DFT results

At the PBE level, CGeSnTa (Pmm2) shows a crystallographic density Dx of 7.992 g/cm3, a nearest-neighbor distance averaged over all atoms of 2.257 Å, an a-axis length of 3.298 Å, a unit cell dimension b of 3.756 Å, a c lattice constant of 6.446 Å and a ⟨d⟩ from the Ta site to its 2 NNs of 2.078 Å. According to PBEsol, Ge4NiRu (R-3m) has a crystallographic density Dx of 7.821 g/cm3, a nearest-neighbor distance averaged over all atoms of 2.467 Å, an a-axis length of 4.057 Å, a c lattice constant of 20.12 Å and a ⟨d⟩ from the Ge site to its 10 NNs of 2.727 Å.